At the r2SCAN+rVV10 with HSE06 band edges level, the BaTiO3 (010) [Amm2]/RuSi (110) [P2_13] interface shows a VBO (BaTiO3 − RuSi) of -3.14 eV and a CBO (BaTiO3 − RuSi) of -0.32 eV.

At the r2SCAN+rVV10 with HSE06 band edges level, Cmc21 Al4CO4(010) on Pbcm PbO(100) shows a VBO (Al4CO4 − PbO) of -2.39 eV and a CBO (Al4CO4 − PbO) of -0.08 eV.